First-principles data

Zn5CuSiO8 (Immm) by WC => computed band gap 0.00 eV
Mg2ZnS2Se (I4mm) by DFT (r2SCAN) => computed band gap 1.61 eV
Na2MgSiS4 (I-42m), lattice fixed to that of Na2MgGeS4 by hybrid DFT (HSE06) => computed band gap 4.08 eV
Zr4Ga3Al (Pmm2) by r2SCAN+SOC => computed band gap 0.00 eV
Mg2Cd3ZnS6 (P2/m), -1% strain applied along the [001] axis by HSE06@PBE => computed band gap 1.13 eV
CaAu4Ag2 (I4/mmm) by DFT (r2SCAN) => computed band gap 0.00 eV
MgNbO3 (Cmcm) by hybrid DFT (HSE06) => computed band gap 0.00 eV
In2GaAs3 (C2/m), at 3 GPa by hybrid DFT (HSE06) => computed band gap 0.00 eV
CaAl2As2 (P6_3/mmc) by hybrid DFT (HSE06) => computed band gap 0.84 eV
YFeO3 (R-3c) by DFT (PBEsol) => computed band gap 0.00 eV [measured: YFeO3 (Pnma): band gap 2.6 eV (n-type)]
Sb8Se5STe6 (Cm), -1.5% strain applied along the [100] axis by HSE06+D3(BJ) => computed band gap 0.57 eV
V4Mo3Ru2 (P-3m1) by M06-SX => computed band gap 0.00 eV
CaAg6Ge2 (P4/mmm), (001) in-plane biaxial strain of -1% by SOGGA => computed band gap 0.00 eV
stannite-type Cu2ZnGeTe4, (110) in-plane biaxial strain of +0.5% by DFT (r2SCAN) => computed band gap 0.00 eV
chalcopyrite CdSnP2 (I-42d), +3% biaxial strain in the (001) plane, other dimensions held by DFT (PBEsol) (remark: doubtful: the gap is so narrow that the bands may be crossed or inverted) => computed band gap 0.05 eV [measured: unstrained CdSnP2 (chalcopyrite, I-42d): band gap 1.17 eV (direct, lowest interband transition A)]
In5N2P2Sb (I-4m2) by hybrid DFT (HSE06) => computed band gap 0.00 eV
Sn3Cd4SeTe6 (C2/m) by hybrid DFT (HSE06) => computed band gap 0.00 eV
ZrTi3Si3Ge (Pm) by DFT (PBEsol) => computed band gap 0.00 eV
SrCu4Ge3 (P4/mmm), lattice fixed to that of SrAg4Ge3 by PBEsol+D3(BJ) => computed band gap 0.00 eV
TlVF8 (Amm2) by DFT (r2SCAN) => computed band gap 2.05 eV
Mo2VReTe8 (Imm2), (010) in-plane biaxial strain of +2% by MS-PBEl => computed band gap 0.27 eV
Nb7Sn (I4/mmm), -1.2% biaxial strain in the (110) plane by hybrid DFT (HSE06) => computed band gap 0.00 eV
Mn2CoIn (F-43m), under biaxial strain of +2.4% in the (001) plane, other dimensions fixed by SOGGA (remark: doubtful) => computed band gap 0.00 eV
MgAl2SnO6 (P-3m1) by r2SCANh => computed band gap 1.55 eV